Calculated properties

According to BLYP, substitutional zinc on the copper site (6-fold site) in In₃Cu₃Ni₄ in P3̄m1 (1 out of 9) (remark: doubtful: it includes the strain energy of another functional's geometry) has a ΔE_sub of -0.69 eV.